DFT results

C2H6MnO6S [Fddd]
functional: r2SCAN+U+rVV10
field gradient Vzz (Mn): 1.77 ×10²¹ V/m²
field gradient's asymmetry (Mn): 0.20
quadrupole coupling size (Mn): 14.2 MHz
highest NQR line (Mn): 4.21 MHz
field gradient Vzz (C): 4.34 ×10²¹ V/m²
field gradient's asymmetry (C): 0.22

Sr₃AlV₂O₉ [P-3m1]
functional: r2SCAN+U
plasma frequency: 1.74 eV
rms Fermi velocity: 2.53 ×10⁵ m/s
resistivity times mean free path: 43.2 ×10⁻¹⁶ Ω m²
lowest plasma frequency: 1.20 eV
highest plasma frequency: 1.96 eV
resistivity times mean free path along best axis: 34.3 ×10⁻¹⁶ Ω m²